First-principles data

Task: estimate the r2SCAN+rVV10 result for an isolated Mo adatom on Ta(110) with 25% Cu in the top layer (remark: the added element's arrangement is assumed).
Answer: energy change on exchange with a surface atom -1.477 eV

Q: What does DD-RSH-CAM give for the point defect Al_Ge in hexagonal GeO2 (remark: not converged with the cell's size; the host's gap may be too wide; this method missed its lab check)?
A: The transition level above valence band (+3/0) is 3.09 eV and the transition level below conduction band (+3/0) is 5.58 eV.

Q: What does DFT-r2SCAN give for an O atom (bonded to 3 In and 1 Ga; 2.95 Å from the defect) at an O vacancy (charge +2; the missing O was bonded to 2 In and 1 Ga; nearest metals Ga at 1.8 Å, In at 2.5 Å, In at 2.6 Å, In at 2.9 Å and In at 3.4 Å) in amorphous ternary oxide containing indium and gallium in a mole ratio of 2 to 1 (remark: not checked against measurements; a learned potential made the glass; includes a lasting rearrangement of the glass; without the cell's charged background, about 0.2 eV higher per unit of positive charge; with the core hole its sign may differ)?
A: The initial-state O 1s binding-energy shift (relative to its element's mean in the defect-free film) is 0.45 eV and the initial-state O 1s binding-energy shift (relative to the same atom without the defect) is 0.12 eV.

Task: estimate the LAK + Landauer transport result for Cl at the Σ17 (410)[001] symmetric tilt grain boundary in fcc Cu (substituting for Cu, 1.26 solute atoms per nm²) (remark: the same calculation in r2SCAN missed its lab check on pure metals' clean boundaries; may not be converged).
Answer: specific resistance added to the clean boundary's 0.181 fΩ m², specific resistance 0.314 fΩ m², mean electron reflection probability 26.2 % and Landauer conductance per area 0.8352 ×10¹⁵ S/m²

Q: What does BEEF-vdW on rev-vdW-DF2 geometries give for an ordered monolayer of the sulfonic acid C8H18O3S (R-SO3H → RSO3* + H*, R = octyl, H* on a surface anion) on clean TiO2 anatase (101) (remark: not checked against measurements; a small difference, which magnifies errors)?
A: The reaction energy per added molecule (on going from 2.58 to 3.45 per nm², negative if favourable) is -1.9 eV and the reaction energy per added molecule (on going from 3.45 to 5.17 per nm², negative if favourable) is -0.5 eV.

Q: What does DFT-PBEsol give for perovskite SrHfO3 with 2 Ta for Hf and 1 Sr vacancy in 8 formula units (lowest arrangement found, stress-free, space group P1, pseudocubic axes a ≤ b ≤ c) (remark: the same calculation in r2SCAN+rVV10 missed its lab check; the cell is polar, so this may be a frozen ferroelectric's response)?
A: The soft-mode frequency along a is 187 cm-1, the soft-mode frequency along b is 90 cm-1, the soft-mode frequency along c is 199 cm-1, the soft-mode share of the ionic permittivity along a is 0.19, the soft-mode share of the ionic permittivity along b is 0.15 and the soft-mode share of the ionic permittivity along c is 0.11.

Q: What does PW6B95-D3(BJ)//ωB97X-D3(BJ) give for the gas-phase ligand-exchange reaction MoOCl3 + Al(CH3)3 → MoO(CH3)Cl2 + Al(CH3)2Cl (remark: not checked against measurements)?
A: The reaction enthalpy at 298 K is -76.0 kJ/mol.

Q: What does ωB97M-V//ωB97X-D3(BJ) give for the gas-phase dissociative electron attachment e⁻ + Ga(OEt)3 → Ga(OEt)2⁻ + OEt (remark: not checked against measurements; a structure keeps a stray imaginary mode)?
A: The thermochemical threshold energy at 0 K is 1.38 eV.